{"formula": "bare TiN(100)", "case": "Mo(C6H6)2 adsorbed on a full inhibitor layer of butanethiol (bound by BuSH → C4H9S* + ½ H2; 5.6 per nm²), less one molecule per cell,, 1.78 nm² cell", "xc": "r2SCAN+rVV10", "remark": "the reference layer relaxed to a lower form", "nearest molecule-to-inhibitor H-H distance [Å]": 2.17, "z(Mo, precursor) − z(top heavy atom, undisturbed layer) [Å]": 2.4, "total Bader charge of the adsorbed molecule [e]": 0.19}
{"formula": "a shorted capacitor of polar (Pca21) Hf0.5Zr0.5O2 (001) between W(110) electrodes", "case": "8 cation planes thick, ordered alloy, bcc W strained to fit the film, abrupt single-domain model, polarization counted from cubic fluorite, with 1/2 H added for each outermost cation at its top interface, at the top electrode", "xc": "r2SCAN+rVV10", "remark": "this method missed its lab check; includes any change in the interface's bonding", "Φ_n(P away from electrode) − Φ_n(P toward electrode) [eV]": 0.08, "electron barrier change ΔΦ_n upon switching, scaled to the thick-film limit (polarization away from the electrode minus toward it) [eV]": 0.08, "effective screening length of the electrodes [Å]": 0.006}
{"formula": "dinickel silicide", "sg": "#62", "case": "substitutional fluorine on the silicon site (FSi)", "xc": "GGA-PBEsol", "remark": "not checked against measurements", "formation energy relative to the most stable F site in the extreme Ni-rich limit, where a native defect has zero formation energy [eV]": 0.00, "formation energy relative to the most stable F site in the extreme Si-rich limit, where a native defect has zero formation energy [eV]": 2.57, "E_f − E_f,min for F sites at mid-range chemical potentials [eV]": 0.94}
{"formula": "ring-opening reaction of cyclo[CCHCHCHCHCH]* to adsorbed CHCHCHCCHCH over Ru(10-11)", "xc": "r2SCAN+rVV10//rev-vdW-DF2", "remark": "not checked against measurements", "surface reaction energy ΔE, each adsorbate in its own cell [eV]": -0.12}
{"formula": "wurtzite ZnO doped with 33.3% Mg on the cation sites", "case": "biaxially strained (-2%) (0001) film, single Zn32Mg16O48 SQS, coherent polarization reversal through the layered hexagonal phase", "xc": "r2SCAN+rVV10", "spontaneous polarization P_s (half the switched charge along c) [μC/cm²]": 91.5, "anion switching displacement relative to the cations (mean) [Å]": 1.341, "effective charge of an anion over its travel [e]": -1.96}
{"formula": "RuI(CO)3 → RuI(CO)2 + CO (gas phase)", "xc": "r2SCAN-D4//ωB97X-D3(BJ)", "remark": "not checked against measurements", "bond dissociation energy at 0 K [eV]": 1.43}
{"formula": "ruthenium aluminide", "sg": "#221", "case": "Mn_Ru at the (112) APB, R = 1/2[11-1], after in-plane sliding away from the ideal structure", "xc": "PBEsol on r2SCAN geometries", "remark": "not checked against measurements; this method finds another magnetic state", "segregation energy at the site closest to the fault plane (negative = bound) [eV]": -0.352}
{"formula": "gallium nitride", "case": "germanium–oxygen defect pair (GeGa–ON), charge 0, atom: Ga with 1 O at 1.89 Å and 3 N at 1.94 to 1.95 Å, 1.9 Å from the defect", "xc": "PBEsol ΔSCF on r2SCAN geometries", "remark": "such values missed their lab check, which had only other elements", "ΔBE(Ga 2p) vs. defect-free bulk [eV]": 0.15}
{"formula": "aqueous conversion of [Zr(CO3)(OH)2(H2O)3] (pentagonal bipyramidal, singlet, ligand bound by 2 O) to [Zr(HCO3)(OH)3(H2O)2] (octahedral, singlet, ligand bound by 1 O, protonated at O)", "case": "balanced by liquid water; ligand, in any protonation state: carbonate", "xc": "r2SCAN-D4/SMD//B3LYP-D4 with no outer waters", "remark": "not checked against measurements", "standard ΔG at 25 °C [kJ/mol]": 3.3}
{"formula": "gaseous CuF2", "case": "name: copper difluoride", "xc": "CCSD(T)//ωB97X-D3(BJ)", "remark": "not checked against measurements; a ground state's spin is unsure", "adiabatic ionisation potential (AIP) [eV]": 13.41}
{"formula": "tetragonal barium titanate", "sg": "#99", "case": "substitutional zinc on the titanium site (ZnTi)", "xc": "r2SCAN with HSE06 band edges + a polaron self-interaction correction", "remark": "the perfect host is probably unstable at 0 K; a charge may not be stable", "zero-phonon energy for electron capture at a centre of charge -1 [eV]": 2.94, "relaxation energy for electron capture in charge state -1 [eV]": 0.85, "⟨ħω⟩ (e⁻ capture, initial q = -1) [meV]": 55, "lower-bound Huang-Rhys factor for capture of an electron by the defect with charge -1": 15.5, "classical NMP barrier (e⁻ capture, initial charge state -1) [eV]": 1.27, "spectral width of the emission at room temperature (e⁻ capture, initial q = -1) [eV]": 0.58}
{"formula": "interstitial H in amorphous InGaZnO4 (cooling rate of 3 × 10¹² K/s)", "case": "168-atom supercell, sample 2", "xc": "HISS", "remark": "a learned potential made the glass; the activation energy is too high, to judge by measurements; the highest saddle's energy is only estimated", "E_m (long-range, from the deepest site), q = +1 [eV]": 1.48}